First-principles data

DFT-PBE predicts that a neutral Ge-on-Si antisite (site 2 of 5) in Ti8Si7Ge (P2/m) (32-atom cell) has a density of states within about 0.4 eV of the Fermi level of 0.623 states/eV per atom.

optB88-vdW predicts that monoclinic ZrMo₃Te₈ (Pm) has a density of states within about 0.4 eV of the Fermi level of 0.538 states/eV per atom.

rev-vdW-DF2 predicts that P substituting for Se in NbWSe2Te2 (P-6m2) (1 in 8) (remark: doubtful) has a density of states within about 0.4 eV of the Fermi level of 0.578 states/eV per atom.

DFT-PBE gives NbWSe4 (P-3m1) a density of states within about 0.4 eV of the Fermi level of 0.384 states/eV per atom.

DFT (LDA) predicts that Zr substituting for Ti in TiSi (Cmmm) (25% Zr) has a density of states within about 0.4 eV of the Fermi level of 0.575 states/eV per atom.

DFT (LDA) gives a neutral missing titanium atom (site 3 of 3) in monoclinic ZrTi₂N₃ (P2/m) (24-atom simulation cell) a density of states within about 0.4 eV of the Fermi level of 0.354 states/eV per atom.

LAK gives indium-site cadmium (4-fold site) in hexagonal KAu₄In₆ (P6̄m2) (doped with 16.7% cadmium) a density of states within about 0.4 eV of the Fermi level of 0.317 states/eV per atom.

DFT-PBE gives neutral antisite aluminum on the titanium sublattice in orthorhombic TiTaAl₆ (Cmmm) (32-atom simulation cell) a density of states within about 0.4 eV of the Fermi level of 0.322 states/eV per atom.